Calculated properties

When F_i in Au (Fm-3m) (F2 partial pressure of 1 bar, provided no compound precipitates) is calculated with r²SCAN+rVV10 on rescaled r²SCAN geometries (remark: not checked against measurements), the log10 of the equilibrium concentration of dissolved F in atoms per host atom at 400 °C is -2.7 and the log10 of the equilibrium concentration of dissolved F in atoms per host atom at 800 °C is -3.1.
We ran r²SCAN ΔSCF on an In atom (with a share of the trapped electrons; neighbours O at 2.07, 2.17, 2.32 and 2.45 Å; nearest metal Ga at 2.96 Å; 1.64 Å from the defect) at an O vacancy (charge 0; the missing O was bonded to 3 In and 1 Ga; nearest metals In at 1.6 Å, In at 2.0 Å, Ga at 2.4 Å, In at 2.4 Å and In at 3.7 Å) in amorphous oxide of In and Ga in the atomic ratio 1:1 (remark: not checked against measurements; a learned potential made the glass) and found that its In 3d core-level binding energy shift relative to the In average in the defect-free film is -0.27 eV.
When a Ga atom (bonded to 4 O; 3.81 Å from the defect) at interstitial H (charge -1; as H on metal; nearest metals Ga at 1.6 Å, Ga at 1.8 Å, Ga at 3.3 Å, Ga at 3.3 Å and Ga at 3.4 Å) in Ga2O3 with an amorphous structure is calculated with r²SCAN (remark: such values missed their lab check; a learned potential made the glass; usually not the lowest form at this charge), the ⁷¹Ga quadrupole coupling constant (C_Q) is 13.5 MHz and the electric-field-gradient (EFG) asymmetry η is 0.61.
When Y on Ca's site in CaF2 (Fm-3m) (net spin 1 μB at charge 0 and 0 μB at charge -1, in a metastable form at charge 0) is calculated with HISS (remark: one charge is never the lowest (negative U)), the configuration-coordinate difference ΔQ between the q = 0 and q = -1 equilibrium geometries is 2.72 amu^½ Å and the largest shift in atomic position between the relaxed 0 and -1 charge states is 0.37 Å.
We ran r²SCAN + T-matrix on Ce_Mg in MgO (Fm-3m) (defect charge of +2) (remark: not checked against measurements; the defect's scattering is probably a little low; a charged defect's resonance can depend on the cell's size) and found that its ν_res, lowest resonant scattering frequency of phonons, sharp or broad, from phase shifts is 4.2 THz.
We ran LC-ωPBE-D3(BJ)/SMD//B3LYP-D4 on Si(GeH3)3-H + H2O2 + HF in water, oxidation at the Si-H bond (cluster model of SiGe) (3 extra explicit H2O, preassociated etchant at 1 mol/L, concerted oxidation) (remark: this method missed its lab check) and found that its activation free energy at 25 °C (largest rise from the reactants or any earlier minimum) is 164.6 kJ mol⁻¹ and its decadic logarithm of the Eyring–Polanyi rate per bond in s⁻¹ at 25 °C with the pre-formed etchant complex at 1 mol dm⁻³ is -16.1.
We ran HISS on a Vac_N-Ge_Al pair in 2H-AlN (total magnetization (μB): 0 for q = +2, 1 for q = +1) (remark: from an extrapolated curve; such barriers missed their lab check, and real ones can be far lower) and found that its classical activation energy for electron capture at charge +2, from the CC diagram is 1.09 eV.
We ran ωB97M-V/SMD//B3LYP-D4 with no outer waters and a literature proton hydration energy on the aqueous deprotonation reaction [Pt(HSO4)(H2O)3]⁺ → [Pt(SO4)(H2O)3] + H⁺ (ligand, in any protonation state: sulfate) (remark: this method missed its lab check; the method's mean absolute error on like measurements is 4.1 log units) and found that its pKa value at 25 °C is -8.2 and its standard Gibbs free energy of reaction at 25 °C is -46.6 kJ mol⁻¹.
When lanthanum- and chlorine-doped tetragonal ZrO2 (space group P42/nmc) with La on 6.25% of the cation sites and Cl on 3.12% of the anion sites (unstressed, disorder represented by a single Zr30La2O62Cl2 quasirandom cell) is calculated with r²SCAN+rVV10 (remark: the tetragonal cell is distorted, and is tetragonal only on average), the mean Born dynamical charge of La is 4.33 e, the mean Born dynamical charge of Zr is 5.35 e, the mean Born dynamical charge of Cl is -1.26 e and the mean Born dynamical charge of O is -2.69 e.
When an O atom (bonded to 2 In and 2 Zn; 2.88 Å from the defect) at an O vacancy (charge 0; the missing O was bonded to 2 In and 2 Zn; nearest metals In at 1.7 Å, Zn at 2.1 Å, Zn at 2.4 Å, In at 2.6 Å and Zn at 3.2 Å) in amorphous oxide of In and Zn in the atomic ratio 1:2 is calculated with HSE06 on r²SCAN geometries (remark: such values missed their lab check; a learned potential made the glass; it may ionize in a larger cell), the ¹⁷O QCC (C_Q) is 0.71 MHz.
We ran PBE0-D3(BJ)//ωB97X-D3(BJ) on the gas-phase formation of Ti(OOH)Cl3 and CH4 from Ti(CH3)Cl3 and H2O2 by protonolysis (remark: the same calculation in ωB97M-V missed its lab check on activation energies) and found that its Δ‡H at 298 K (singlet PES, referenced to separated reactants) is 22.5 kJ mol⁻¹.
We ran ωB97X-D3(BJ) on the transition state of the gas-phase oxidative addition Ir(Me-amd)(CO)2 + CH3OH → IrH(Me-amd)(CH3O)(CO)2 (singlet path; Me-amd: N,N'-dimethylacetamidinate) and found that its breaking O–H bond length is 1.37 Å, its Mayer bond order of the breaking O–H bond is 0.35, its interatomic distance R(Ir-O) of the incipient bond is 2.15 Å, its MBO(Ir···O) for the bond being formed is 0.43, its interatomic distance R(Ir-H) of the incipient bond is 1.65 Å and its MBO(Ir···H) for the bond being formed is 0.60.
When diffusion of the pair of substitutional B and a vacancy on Si sites along the (103)[010] symmetric tilt grain boundary in C11b WSi2 is calculated with GGA-PBEsol (remark: not checked against measurements), the segregation energy relative to the same defect in bulk WSi2 (negative = favourable) is -1.64 eV.
We ran rev-vdW-DF2 on SiH3CH3(ads) → CH3(ads) + SiH3(ads) on TaSi2(10-12) (Si termination, I precoverage 6.5 nm⁻²) (supercell area of 1.53 nm²) (remark: this method missed its lab check on clean surfaces' barriers; the barrier may be far too high, as the path may not begin at the reactant's lowest pose; the surface itself rearranges; the search may have missed a lower arrangement of the layer; only an estimate, as no saddle converged) and found that its transition-state energy relative to the gas-phase reactant is 1.64 eV.
When an O atom (neighbours Ga at 1.83 Å (which has 4 O), Zn at 1.93 Å (4 O), Zn at 1.93 Å (4 O)) in amorphous In-Ga-Zn-O (In:Ga:Zn = 1:3:6) (pristine structure from quench run 7, 1 eV line broadening, absolute energy scale set by the measured peak of ZnO) is calculated with r²SCAN with a full core hole (remark: not checked against measurements; a learned potential made the glass), the O K-edge XANES peak height (absolute cross section, peak 1 of 2) is 0.94 Mb and the O K-edge absorption cross section at the 2nd of 2 peaks is 1.14 Mb.
When an O atom (bonded to 1 In and 2 Ga; 3.75 Å from the defect) at interstitial H (charge -1; as H on metal; nearest metals Ga at 1.7 Å, Ga at 1.9 Å, In at 3.3 Å, Ga at 3.4 Å and Ga at 3.4 Å) in amorphous In-Ga oxide (In:Ga = 1:2) is calculated with r²SCAN (remark: such values missed their lab check; a learned potential made the glass; usually not the lowest form at this charge), the ¹⁷O QCC (C_Q) is 4.64 MHz and the electric-field-gradient (EFG) asymmetry η is 0.58.
We ran HSE06 on r²SCAN geometries on an O atom (neighbours Ga at 1.89 Å (which has 4 O), Ga at 1.90 Å (4 O), Ga at 1.99 Å (4 O), Zn at 2.48 Å (4 O); 2.62 Å from the defect) at an O vacancy (charge +2; the missing O was bonded to 1 Ga and 3 Zn; nearest metals Ga at 2.2 Å, Zn at 2.7 Å, Zn at 2.8 Å, Zn at 2.8 Å and Zn at 3.1 Å) in amorphous oxide of Ga and Zn in the atomic ratio 1:1 (remark: such values missed their lab check; a learned potential made the glass; includes a lasting rearrangement of the glass) and found that its ¹⁷O QCC (C_Q) is 3.20 MHz and its electric-field-gradient (EFG) asymmetry η is 0.35.
We ran r²SCAN on an O_i-Ge_Si pair in α-quartz SiO2 (global-minimum configuration found for each charge state) (remark: not checked against measurements) and found that its lowest of the three principal elastic dipole components, charge -2, Fermi level pinned to the VBM (positive = lattice dilation) is 1.1 eV, its intermediate principal value of the force dipole tensor (elastic dipole, positive for dilation of the crystal) in the -2 charge state, EF at the valence band top is 9.8 eV and its largest principal value of the elastic dipole tensor in charge state -2 with the Fermi level at the VBM (positive for lattice expansion) is 12.6 eV.
When a Zn atom (bonded to 3 O; 3.40 Å from the defect) at an O vacancy holding two H (charge 0; as two H on metals; the missing O was bonded to 2 Ga and 1 Zn; nearest metals Zn at 1.7 Å, Ga at 1.9 Å, Ga at 2.1 Å, Ga at 3.1 Å and Zn at 3.3 Å) in amorphous In-Ga-Zn oxide (In:Ga:Zn = 1:2:1) is calculated with r²SCAN (remark: not checked against measurements; a learned potential made the glass; with the core hole its sign may differ), the initial-state ΔBE(Zn 1s) vs. the Zn mean in the defect-free film is 0.24 eV and the Zn 1s BE shift (initial state only, same atom, defective minus pristine) is 0.05 eV.
We ran RPBE on normal Al-O bond near the interface of a-Al2O3 on a-SiO2 (0.1 Å into the amorphous Al2O3 from interface 2, total charge 0, reaction: Al-O + H2 → Al-H + H-O) (remark: one path at one site in one model; the bonds that change differ from those named; more than one step, with one saddle converged; not checked against measurements) and found that its saddle-point energy relative to the neutral site and H2 at infinite separation is 2.42 eV.
When Mo(CH3C(CH2)(CH3)N)((CH3)3CN)(N(CH3)2)2 adsorbed on Si-terminated Mo5Si3(110) is calculated with rev-vdW-DF2, the q_Bader(ads) is -2.28 e, the ΔΦ_ads at an area of 1.68 nm² per adsorbate is -1.17 eV and the largest harmonic frequency of the adsorbed species is 3107 cm-1.
When Be_i diffusion in TiN (Fm-3m) is calculated with r²SCAN, the QB(Be, TS) from Bader charge analysis is 1.58 e, the magnetic moment of Be at the transition state is 0 Bohr magnetons, the transition-state relaxation volume is 10.9 Å³ and the d_min(Be-N) at the TS is 1.52 Å.
When Li_C in diamond (C) (total magnetization (μB): 1 for q = -2, 0 for q = -3) is calculated with r²SCAN (remark: an unsure charge correction; such values missed their lab check), the E(q = -2, Req of q = -3) − E(q = -2, Req of q = -2) is 0.13 eV, the dimensionless Huang–Rhys coupling constant S for the defect relaxing in charge state -2 from its charge -3 geometry is 2.1, the ħΩ (charge -2, -2/-3 configuration coordinate) is 65 meV, the E(q = -3, Req of q = -2) − E(q = -3, Req of q = -3) is 0.25 eV, the dimensionless Huang–Rhys coupling constant S for the defect relaxing in charge state -3 from its charge -2 geometry is 3.0 and the ħΩ (charge -3, -2/-3 configuration coordinate) is 84 meV.
When a Si atom (in SiH3; bonded to 3 H, and to Cl of the surface) of reacted Si2H6 (split into SiH3 (on Si) and ClH3Si (with Cl from the slab, with no bond to the surface)) on Cl-capped Si(111) with Cl bonded 1:1 to the top-layer Si atoms (surface coverage 0.87 nm⁻²) is calculated with r²SCAN on r²SCAN+rVV10 geometries (remark: other products may be lower), the Si Bader charge (ground state) is 2.68 e, the Bader charge on core-ionised Si, counting the hole's positive charge is 1.84 e and the Bader electrons gained by the adsorbate upon core-hole creation (overestimates the charge transfer) is 0.54.
We ran r²SCAN-D4/SMD//B3LYP-D4 on the breaking of the Sn-O bond by aqueous F⁻ in tin silicate modeled as the cluster SnF3-OSi(OH)3 (pathway with the entering group first bound to the metal, at 1 M etchant with 3 more explicit waters) (remark: this method missed its lab check; rough, as its top isn't a saddle; the metal has fewer neighbors than in many solids, so may react far more easily than its film; the metal may hold too few waters; ωB97M-V's barriers on metals are below measured ones; forms with a further bridge, which can be much lower, were left out) and found that its activation free energy at 25 °C (largest rise from the reactants or any earlier minimum) is 69.0 kJ mol⁻¹ and its log10 of the pseudo-first-order Eyring rate constant per bond in s⁻¹ at 25 °C and 1 mol/L etchant is 0.7.
When randomly placed I atoms on Rh sites in Rh (Fm-3m) (2.9 defects per 100 lattice sites, static lattice, directionally averaged) is calculated with PBEsol + Kubo-Greenwood, the residual resistivity ρ0 is 12.8 μΩ cm and the specific residual resistivity of the defects ρ0/c is 4.4 μΩ cm per % of sites.
When an In atom (bonded to 6 O; 2.57 Å from the defect) at interstitial H (charge -1; as a hydroxyl; nearest metals Zn at 2.3 Å, Zn at 2.4 Å, In at 2.6 Å, Ga at 2.6 Å and Ga at 2.7 Å) in amorphous In-Ga-Zn-O (In:Ga:Zn = 2:3:1) is calculated with LAK on r²SCAN geometries (remark: such values missed their lab check, which had only other elements; a learned potential made the glass; metals trap two of the electrons, and in HSE06 such forms are almost never as stable as charge +1; includes a lasting rearrangement of the glass), the indium-115 quadrupolar coupling C_Q is -116 MHz.
We ran r²SCAN+rVV10 on a substrate-free ultrathin film of anatase-type TiO2 (parent space group I41/amd, (101) orientation, 6 cation layers) (2×1 cell, bare, 2 Al_Ti + 1 V_O per 39 Å² cell, dopants in the second cation layer) (remark: this method missed its lab check) and found that its Al segregation energy with respect to the middle of the slab (negative values favor segregation) is -0.064 eV per Al.
When a bilayer of GaSe-type Ga2SSe (Se-Ga-Ga-S from the bottom) on GaS sliding from AbbA BccB to AbbA CaaC stacking (registry given bottom first, anions in caps, strained to a shared lattice constant a) is calculated with HSE06-D3(BJ) on r²SCAN+rVV10 geometries (remark: not checked against measurements), the change in the electrostatic potential jump, upper minus lower vacuum is 21.2 mV and the switchable 2D polarisation (half the magnitude of the change in vertical dipole per unit area) is 0.094 pC/m.
When the gas-phase ligand-exchange TS for Si(CH2CH3)(CH3)3 + Zn(C2H5)2 → Si(CH2CH3)2(CH3)2 + Zn(C2H5)(CH3) (singlet reaction channel) is calculated with ωB97X-D3(BJ), the interatomic distance R(Zn-C) of the incipient bond is 2.09 Å and the MBO(Zn···C) for the bond being formed is 0.66.
We ran r²SCAN+rVV10//rev-vdW-DF2 on SiHCl3* dissociation to SiCl3* + H* on the (10-12) face of Si-terminated NbSi2 carrying 3.9 CH3O per nm² (supercell area of 1.53 nm²) (remark: the same calculation in rev-vdW-DF2 missed its lab check on clean surfaces' barriers; the saddle is mainly another motion than the bond's breaking; the clean surface's value is doubtful) and found that its transition-state energy relative to that on the clean surface, both referenced to the gas phase is 0.03 eV.
When the gas-phase formation of PH2SiBr3 and HBr from SiBr4 and PH3 by protonolysis is calculated with transition-state theory with Eckart tunneling on CCSD(T)//ωB97X-D3(BJ) (remark: the same calculation in ωB97M-V missed its lab check on rates; its basis overbinds saddles with such heavy atoms, so the barrier is probably too low), the log10 rate constant (cm3 molecule-1 s-1, 100 °C, high-P limit) is -35.1, the log10 rate constant (cm3 molecule-1 s-1, 200 °C, high-P limit) is -30.5, the log10 rate constant (cm3 molecule-1 s-1, 300 °C, high-P limit) is -27.4 and the log10 rate constant (cm3 molecule-1 s-1, 400 °C, high-P limit) is -25.3.